DFT results

According to DFT-PBEsol, Cu-site Ga (Ga_Cu) in cubic Cu3N (site fraction 1/24) has a substitution energy E_sub of 0.1 eV.